Computed values

DFT (PBEsol) run on single-layer NbOI2 with the NbOI2 structure, under +4% biaxial strain, relaxed from a polar initial structure (remark: not checked against measurements) finished: lattice constant along the metal–oxygen chains = 4.014 angstrom, lattice constant along the halogen-bridged axis = 7.765 angstrom, separation of the two outermost atomic planes = 4.45 angstrom, dimerization of the metal atoms, long minus short metal–metal separation across the halogen bridges = 1.271 angstrom, 2D electric polarization in the plane of the sheet = 188 pC/m, mean effective charge of a metal cation over its polar off-centre shift = 8.7 e